Calculated properties

Formula	Space group	Functional	Result
BaPtP	#14	r2SCAN+rVV10	rigidity modulus 31.5 GPa; Young's modulus 83.0 GPa; Poisson's ratio ν 0.32; mass density 8.12 g/cm3; bulk modulus (K) 68.5 GPa; elastic anisotropy (universal index) 2.5
MnNi3	#12	r2SCAN	Mn 3d orbital occupancy per atom 5.7; Mn 3d-band center vs. EF (occupied states) -2.62 eV; Ni 3d orbital occupancy per atom 8.8; Ni 3d-band center vs. EF (occupied states) -2.21 eV